First-principles data

| Crystal | Case | Functional | Remark | Result |
|---|---|---|---|---|
| a-SiO₂ with 4.1 OH/nm² | reaction O-SiMe2(NMe2)* + H2O → O-SiMe2(OH)* + HNMe2 (co-reactant's ligand exchange; following O-H* + SiMe2(NMe2)2 → O-SiMe2(NMe2)* + HNMe2; the grafted Si is bonded to one O of the surface), lateral cell area of 1.45 nm² | RPBE//r²SCAN+rVV10 | r2SCAN+rVV10 missed its lab check on barriers; a higher saddle may lie on the way; one patch of a glass that a learned potential made; the saddle covers only a later part of the step; the saddle covers only part of the step | reverse barrier (largest rise from a minimum to a saddle) 1.11 eV |
| Si(100)-(2×1) surface with every surface dimer terminated by one Cl per atom | etch step Cl(g) → Cl (on its neighbour Si), with the surface's C-Si (the named bond) parted (the first reaction of Cl• near the C-Si dimer bond of (*Si)2(*SiCl)CCl; C in place of the reacting Si atom), A = 1.18 nm² per surface cell | HSE06-D3(BJ)//r²SCAN+rVV10 with a ωB97M-V cluster correction | r2SCAN+rVV10 missed its lab check on barriers; another bond may react more easily; its electronic state is in doubt; semilocal DFT tends to lower or remove radicals' barriers; the etchant has already bound at the start; the saddle covers only part of the step; the saddle may be that of another motion | backward reaction barrier 2.08 eV |
| β-Si₃N₄(0001) with 6.0 surface NH₂ and 6.0 surface NH species per square nanometre | reaction N-ZrCl3* + NH3 → N-ZrCl2(NH2)* + HCl (co-reactant's ligand exchange; following N-H* + ZrCl4 → N-ZrCl3* + HCl; the grafted Zr is bonded to one N and three NH2 of the surface), lateral cell area of 1.50 nm² | ωB97M-V//r²SCAN+rVV10 | r2SCAN+rVV10 missed its lab check on barriers; the saddle may be that of another motion | reverse barrier (largest rise from a minimum to a saddle) 1.07 eV |